First-principles data

| formula | space group | system | theory | calculated band gap [eV] |
|---|---|---|---|---|
| Ag7 In3 | C2/m | (100) surface plane, 7.3 Å film | HSE06 | 0.00 |